DFT results

According to r2SCAN-D4//PBE0-D3(BJ), the gas-phase reaction AlH(CH3)2 → AlH(CH3) + CH3 (remark: not checked against measurements) has a reaction enthalpy at 298 K of 319.6 kJ/mol.

According to ωB97X-D3(BJ), gaseous Zn(SiHCl2)Cl has a dipole moment of 1.42 D.

At the r²SCAN level, a Zn atom (bonded to 4 O; 2.96 Å from the defect) at interstitial H (charge -1; as a hydroxyl; nearest metals Zn at 2.5 Å, Zn at 2.6 Å, Zn at 2.7 Å, Zn at 3.0 Å and Zn at 3.0 Å) in non-crystalline Ga-Zn oxide of metal composition Ga:Zn = 1:5 (remark: such values missed their lab check; a learned potential made the glass; it may ionize in a larger cell; metals trap two of the electrons, and in HSE06 such forms are almost never as stable as charge +1) shows a quadrupole coupling C_Q of ⁶⁷Zn of 27.6 MHz and a field-gradient asymmetry η of 0.35.

At the rev-vdW-DF2 level, CHC* on Si-terminated t-WSi₂(112) shows a net Bader charge on the adsorbate of -2.32 e, a work function change on adsorption (one adsorbate per 1.24 nm²) of -0.09 eV and a highest harmonic wavenumber of the adsorbate of 3005 cm-1.

At the B2GP-PLYP-D3(BJ)//ωB97X-D3(BJ) level, the Ga(NH₃)⁺ + H + 2e⁻ channel in electron ionization of gaseous GaH(NH₃) (remark: not checked against measurements) shows a thermochemical threshold energy at 0 K of 7.69 eV.

At the r2SCAN ΔSCF on r2SCAN+rVV10 geometries level, a surface Cu atom (bonded to O; 2.8 Å below the adsorbate-free surface's top heavy atom) beside the adsorbed product of the step HfCl4 → HfCl3* + Cl* on bare Cu₂O(111) surface (at a coverage of 0.81/nm²) (remark: its lab check passed, but had no case like this; another termination may be more stable; the surface is metastable, as it has a lower form; the product may have lower forms; less sure, as electrons probably drifted into a level that the hole pulls down; less sure for a transition metal in a compound) shows a core-level Cu 2p3/2 binding-energy shift (relative to the substrate's own line) of 0.01 eV and a final-state (screening) part of the Cu 2p3/2 shift (relative to the substrate's own line) of 0.06 eV.

At the GGA-PBEsol level, hcp-Ti STGB (112̄1)[11̄00] with Cd solute (one solute per 0.74 nm² of boundary area) (remark: the same calculation in r2SCAN missed its lab check) shows a segregation energy from a substitutional site in bulk Ti (negative if bound) (most stable site) of -0.15 eV.

According to ωB97M-V//PBE0-D3(BJ), the gas-phase reaction AlH2F → AlH + HF (remark: this method missed its lab check) has a reaction enthalpy at 298 K of 294.7 kJ/mol.